Computed values

At the LDA level, La2Sc4Ge3O2 (space group #139) (remark: doubtful: it includes the strain energy of another functional's geometry) shows a formation energy of -1.80 eV per atom. According to OFR2, MnFe11Ir4 (space group #221) (remark: doubtful: it includes the strain energy of another functional's geometry) has a formation energy of -0.01 eV per atom. At the r²SCAN level, SrB2C2 (space group #127) shows a formation energy of -0.41 eV per atom. According to GGA-PBEsol, Co10NiCu (space group #156) has a formation energy of 0.02 eV per atom. At the vdW-DF3-opt1 level, α-Nb2C (space group #62) shows a formation energy of -0.56 eV per atom. As measured, Nb2C (phase not stated) has a formation enthalpy of -190 kJ/mol, or -0.65641 eV/atom (298 K). According to HSE06+D3(BJ), a nanosheet of Pd5SnSe2 (space group #139) (1 layer) (remark: doubtful: it includes the strain energy of another functional's geometry) has a formation energy of -0.39 eV per atom. At the PET-MAD-S 1.6 (machine-learned potential) level, RuRh4Al5 (space group #123) shows a formation energy of -1.10 eV per atom. According to vdW-DF-cx, WPtNi (space group #107) (remark: doubtful: it includes the strain energy of another functional's geometry) has a formation energy of -0.16 eV per atom. At the GGA-PBEsol level, Pd3Au7 (space group #12) shows a formation energy of -0.09 eV per atom. At the r²SCAN+rVV10 level, Ca3Y3AsP2S3 (space group #8) shows a formation energy of -2.13 eV per atom. According to HSE, CaPdGe (space group #14) (remark: doubtful: it includes the strain energy of another functional's geometry) has a formation energy of -0.86 eV per atom. At the PET-OMat-S (machine-learned potential) level, K2PbSSe (space group P21/m) shows a formation energy of -0.90 eV per atom. At the r²SCAN level, Sr2Au3Ag (space group #69) shows a formation energy of -0.69 eV per atom. At the MACE-MPA-0 (machine-learned potential) level, Ba3Sr2CaO6 (space group C2) shows a formation energy of -2.71 eV per atom. According to HSE, ZrMnCu4 (space group #216) (remark: doubtful: it includes the strain energy of another functional's geometry) has a formation energy of -0.07 eV per atom. According to PET-OMat-S+D3(BJ) (machine-learned potential), a nanosheet of InBiS (space group #12) (1 layer) has a formation energy of -0.22 eV per atom. According to r²SCAN+D3(BJ)-ATM, Zr2O (space group #136) has a formation energy of -1.97 eV per atom. According to r²SCAN, BaSrFe4Se8 (space group P4/m) (remark: not the ground state) has a formation energy of -0.83 eV per atom. At the PET-OMAD-S (machine-learned potential) level, Hf4GeC2Bi (space group #187) shows a formation energy of -0.79 eV per atom. According to WC, SrMg5Se6 (space group #12) (remark: doubtful: it includes the strain energy of another functional's geometry) has a formation energy of -1.46 eV per atom. According to SG4, Po2Bi2S (space group R-3m) (remark: doubtful: it includes the strain energy of another functional's geometry) has a formation energy of -0.21 eV per atom. According to vdW-DF-C09, Cu3Al (space group #194) has a formation energy of -0.19 eV per atom. When Cu3Al (phase not stated) is measured, the formation enthalpy is -16.8 kcal/mol (298 K). According to HSE, CaFeCoC2 (space group I-4m2) has a formation energy of 0.31 eV per atom. At the r²SCAN+SOC level, Ta2Re3W2 (space group Cm) (remark: doubtful: it includes the strain energy of another functional's geometry) shows a formation energy of -0.15 eV per atom.